| compound | case | method | Ru–C distance in the transition state, breaking bond [Å] | magnitude of the imaginary frequency at the transition state in the rigid-slab approximation [1/cm] | transition-state net Bader charge of the adsorbate [e] | ZPVE correction to the forward barrier height [eV] |
|---|---|---|---|---|---|---|
| reaction Ru(CH2CHCHCH2)(PhEt)* → Ru(CH2CHCHCH2)* + PhEt* on Ru(0001) precovered with 0.6 PhEt per nm² | 1.59 nm² cell, PhEt: ethylbenzene | rev-vdW-DF2 | 2.55 | 89 | -0.50 | -0.03 |